| formula | space group | case | theory | remark | smallest-magnitude principal value of the ¹⁷O hyperfine tensor [MHz] | ¹⁷O A-tensor eigenvalue of intermediate magnitude [MHz] | ¹⁷O principal hyperfine coupling constant (largest in magnitude) [MHz] | core-polarisation term of the isotropic ¹⁷O HFCC [MHz] |
|---|---|---|---|---|---|---|---|---|
| monoclinic HfO2 | P21/c, no. 14 | complex of an O vacancy and an In-on-Hf substitution, charge -2, spin 1/2, on the O site with 3 Hf at a mean 2.08 Å, about C1 symmetry, nucleus: O with 3 Hf at 2.04 to 2.14 Å, 3.78 Å from the atom with the most spin | HSE06 hybrid DFT | - | -8.41 | -8.53 | -11.9 | 0.70 |
| α-quartz SiO2 | P3221 | Fe on Si's site, charge 0, spin 2, about C2 symmetry, nucleus: O with 2 Si at 1.61 Å, 3.97 Å from the atom with the most spin, mean of 2 alike | HSE06 hybrid DFT | - | -0.17 | -0.31 | -0.95 | 0.01 |
| θ-Al2O3 | - | Al vacancy, charge +2, spin 3/2, on the Al site with 4 O at a mean 1.77 Å, about C1 symmetry, nucleus: O with 2 Al at 1.90 Å, with the most spin | HSE06 hybrid DFT | a lower, rearranged state exists; the state is in doubt; the ground state is unsure | 29.0 | 29.6 | -104 | 37.5 |